Computed values

ωB97M-V//ωB97X-D3(BJ) run on gas-phase dissociative electron attachment e⁻ + RuCp(CO)2 → RuCp(CO)⁻ + CO (remark: not checked against measurements) finished: thermochemical threshold energy at 0 K = 1.03 eV
CCSD(T)//ωB97X-D3(BJ) run on dissociative electron capture by gaseous GeFBr to give GeF + Br⁻ (remark: not checked against measurements) finished: thermochemical threshold energy at 0 K = 0.30 eV
B2GP-PLYP-D3(BJ)//ωB97X-D3(BJ) run on gas-phase dissociative ionization e⁻ + GeMeBr → GeBr⁺ + CH3 + 2 e⁻ (remark: not checked against measurements) finished: thermochemical threshold energy at 0 K = 9.89 eV
ωB97M-V//ωB97X-D3(BJ) run on the gas-phase dissociative electron attachment e⁻ + Si(vinyl)3 → Si(vinyl)2⁻ + C2H3 (remark: not checked against measurements) finished: thermochemical threshold energy at 0 K = 1.97 eV